Calculated properties

Task: estimate the HSE06-D3(BJ)//r2SCAN+rVV10 result for the reaction NH3(g) + CH3* → NH2* + CH4(g) (exchange with a surface group; the molecule's H atom bonds to the surface group's C atom, and the rest of the molecule stays on the surface) at a surface Ga atom on otherwise H-terminated GaN(0001) under −3.0% in-plane strain (H on three top atoms in four, a neighbouring Ga bears H, 0.99 nm² cell) (remark: not checked against measurements).
Answer: activation energy from the adsorbed state 1.58 eV, transition-state energy relative to the separated reactants -0.39 eV and activation energy of the reverse reaction starting from the adsorbed products 0.21 eV

Task: estimate the B3LYP-D4/C-PCM result for the aqueous oxidation of the In-As bond of In(OH)2(H2O)-AsH2 (a cluster model of InAs) by H2O2 (2 further explicit waters, etchant at 1 mol/L, multistep oxidation) (remark: this method missed its lab check; the metal has fewer neighbors than in many solids, so may react far more easily than its film; the metal may hold too few waters; ωB97M-V's barriers on metals are below measured ones).
Answer: G(top) − G(bottom) at 25 °C for the two points that set the ωB97M-V barrier 114.2 kJ/mol

Q: What does r2SCAN+rVV10 give for an MFM capacitor at V = 0 (film: Pca21 HfO2 (001), both electrodes: W (110)) (8 cation planes thick, bcc W strained to fit the film, abrupt single-domain model, polarization counted from cubic fluorite, with 1/2 O removed and 1/2 N added for each outermost cation at its top interface, polarized away from the top interface, planes counted from the interface that the polarization points away from) (remark: not checked against measurements)?
A: The mean net Bader charge on the cations of cation layer 7 is 2.65 e and the mean net Bader charge on the cations of cation layer 8 is 2.28 e.

Task: estimate the DD-r2SCAN result for a complex of an O vacancy defect and a Ge-on-Al substitution in α-Al2O3 (net spin 1 μB at charge +2 and 0 μB at charge +1) (remark: one charge is never the lowest (negative U); such barriers missed their lab check, and real ones can be far lower).
Answer: ΔEb for hole capture, q = +1 (classical, from potential energy curves along the configuration coordinate) 0.31 eV and Marcus hole-capture barrier, q = +1 0.27 eV

Q: What does r2SCAN give for a Ga atom (neighbours O at 1.84, 1.89 and 1.90 Å; H at 1.55 Å; nearest metal Ga at 2.90 Å; 1.55 Å from the defect) at an O vacancy holding one H (charge +1; as H on metal; the missing O was bonded to 3 Ga; nearest metals Ga at 1.9 Å, Ga at 2.4 Å, Ga at 2.8 Å, Zn at 2.9 Å and Zn at 3.4 Å) in a-GaZnO (Ga:Zn = 1:1) (remark: such values missed their lab check; a learned potential made the glass)?
A: The C_Q (e²qQ/h) of ⁷¹Ga is -26.8 MHz and the ηQ is 0.58.

Q: What does r2SCAN+rVV10 give for the reaction Si-C + CH3OH → Si-OCH3 + H-C of one molecule with one Si-C bond in hybrid organosilica glass (SiCOH) with CH2 substituted for one in four bridging oxygens (simulation cell Si32C16O48H32) (at one 1.86 Å bond picked for a low transition state, with the attacked Si bonded to 3 O and 1 C, and the leaving C to 2 H and 2 Si at angles of 110°, 110° and 112° to the bond, at the transition state) (remark: the glass is a bond-switching model)?
A: The Bader charge on the attacked Si atom is 3.18 e, the net Bader charge on the departing C is -1.32 e, the atoms-in-molecules (AIM) net charge of the molecule's oxygen is -1.33 e and the AIM charge on the hydrogen atom being transferred is 0.54 e.

Task: estimate the rev-vdW-DF2 result for carbon adatom on carbon-precovered rhodium (211) (5.6 × 10¹⁴ preadsorbed atoms/cm²) (1.07 nm² cell) (remark: the layer has a lower arrangement that the search missed).
Answer: shortest C-Rh distance (adsorbate C, surface Rh) 1.95 angstrom

Q: What does optB88-vdW//rev-vdW-DF2 give for the reaction Si3H8* + Cl* → SiH3SiH2SiH2* + HCl* on Ru/Si-terminated CsCl-type RuSi(110) precovered with 7.2 Cl per nm² (0.97 nm² cell) (remark: the same calculation in rev-vdW-DF2 missed its lab check on clean surfaces' barriers; an adsorbed state may be short-lived; the surface itself rearranges; the layer rearranges into a higher form than its reference, and a lower one may exist; the barrier may be too high, as the path starts above the reactants' lowest state; the barrier may be too low, as DFT didn't follow the whole path)?
A: The reverse activation barrier from the separately adsorbed products is 1.36 eV.

Task: estimate the r2SCAN result for an O atom (bonded to 3 In and 1 Ga; to 2 In and 1 Ga without the defect; 2.87 Å from the defect) at interstitial H (charge +1; as a hydroxyl; nearest metals Zn at 2.2 Å, Zn at 2.4 Å, In at 2.6 Å, Zn at 2.6 Å and Ga at 2.9 Å) in amorphous In-Ga-Zn oxide (In:Ga:Zn = 1:3:2) (remark: such values missed their lab check; a learned potential made the glass).
Answer: ¹⁷O quadrupolar coupling constant C_Q -3.27 MHz and ηQ 0.83

Task: estimate the HSE06-D3(BJ)//r2SCAN+rVV10 result for the reaction N-GaEt2* + N2H4 → N-GaEt(NHNH2)* + C2H6 (co-reactant's ligand exchange; following N-H* + GaEt3 → N-GaEt2* + C2H6; the grafted Ga is bonded to one N and one NH2 of the surface) on NH2/NH-terminated β-Si3N4(0001) (6.0 and 6.0 nm⁻², respectively) (1.50 nm² cell).
Answer: calculated pre-reaction bandgap of the thin slab with surface states included 4.34 eV, energy of the slab's highest occupied state with respect to vacuum prior to reaction -5.21 eV, position of the initial slab's lowest empty electronic state relative to E_vac -0.86 eV, calculated thin-slab band gap including surface states after the reaction and removal of any gaseous product 4.12 eV, E_HOMO − E_vac of the slab after the reaction step with any gaseous product removed -4.96 eV and lowest unoccupied orbital energy of the slab on the vacuum scale after the step, once any gaseous product has left -0.84 eV

Q: What does r2SCAN with a full core hole give for an O atom (neighbours Ga at 1.84 Å (which has 4 O), Zn at 1.95 Å (4 O), Ga at 1.96 Å (5 O); 2.96 Å from the defect) at an O vacancy (charge 0; the missing O was bonded to 1 In, 1 Ga and 2 Zn; nearest metals In at 1.4 Å, Zn at 1.8 Å, Zn at 2.6 Å, Ga at 3.0 Å and Ga at 3.6 Å) in amorphous indium gallium zinc oxide with an atomic ratio of In:Ga:Zn = 3:1:2 (1 eV broadening, energy scale calibrated to ZnO's measured peak) (remark: not checked against measurements; a learned potential made the glass)?
A: The O K-edge absorption cross section at the 1st of 2 peaks is 1.44 Mb and the σ_abs at O K-edge peak 2 of 2 is 0.82 Mb.

Task: estimate the LAK on r2SCAN geometries result for an O atom (bonded to 2 Ga and 1 Zn; 2.50 Å from the defect) at an O vacancy (charge +2; the missing O was bonded to 2 Ga and 1 Zn; nearest metals Zn at 2.8 Å, Ga at 2.9 Å, Ga at 3.0 Å, Zn at 3.0 Å and Ga at 3.3 Å) in a-GaZnO (Ga:Zn = 1:2) (remark: such values missed their lab check; a learned potential made the glass; includes a lasting rearrangement of the glass).
Answer: ¹⁷O quadrupolar coupling constant C_Q 3.56 MHz

Q: What does r2SCAN give for an In atom (with a share of the trapped electrons; neighbours O at 2.10, 2.17 and 2.28 Å; nearest metal Ga at 2.66 Å; 1.72 Å from the defect) at an O vacancy with one H 3.6 Å away (charge -1; as H on metal; the missing O was bonded to 1 In, 2 Ga and 1 Zn; the metals nearest to the vacant site are Ga at 1.3 Å, In at 1.7 Å, Zn at 2.7 Å, Ga at 3.1 Å and Zn at 3.3 Å) in amorphous indium gallium zinc oxide with an atomic ratio of In:Ga:Zn = 2:1:3 (remark: such values missed their lab check, which had only other elements; a learned potential made the glass; metals trap two of the electrons, and in HSE06 such forms are almost never as stable as charge +1; the sign means little, as η is near 1)?
A: The quadrupole coupling constant C_Q of ¹¹⁵In is -312 MHz and the ηQ is 0.95.

Task: estimate the r2SCAN+rVV10 result for an O atom (in C5O5W; bonded to C; O-C 1.15 Å) of the adsorbed product of the step W(CO)6 → W(CO)5* + CO on hydroxylated monoclinic HfO2(-111), with 2.3 terminal OH and 2.3 bridging OH per nm² (coverage 0.76 per nm²) (remark: the product may have lower forms).
Answer: height relative to the topmost heavy atom of the surface before adsorption 4.3 angstrom

Q: What does optB88-vdW//rev-vdW-DF2 give for the reaction IrH(CO)4* → Ir(CO)4* + H* on Ir(111) precovered with 5.8 NH per nm² (1.03 nm² cell) (remark: the same calculation in rev-vdW-DF2 missed its lab check on clean surfaces' barriers; the layer rearranges into a higher form than its reference, and a lower one may exist; the clean surface's value is doubtful)?
A: The transition-state destabilisation relative to the clean surface, both energies referenced to the gas (positive = less stable) is 0.59 eV.

Q: What does B2GP-PLYP-D3(BJ)//ωB97X-D3(BJ) give for the gas-phase dissociative ionization e⁻ + YEt2(OH) → YEt(OH)⁺ (rearranged) + C2H5 + 2 e⁻ (remark: not checked against measurements)?
A: The minimum energy thermochemically required for the reaction at 0 K is 8.00 eV.